Compound & System & Theory & Bader charge of Ca (average) [e] & Bader charge of Hf (average) [e] & Bader charge of Zr (average) [e] & Bader charge of O (average) [e] \\
\hline
polar orthorhombic (Pca21) Hf0.5Zr0.5O2 with Ca on 3.12% of the cation sites and compensating vacancies on 1.56% of the O sites & (111) film at +1% biaxial strain, one quasi-random Zr16Hf15CaO63 cell & r2SCAN+rVV10 & 1.58 & 2.73 & 2.69 & -1.36 \\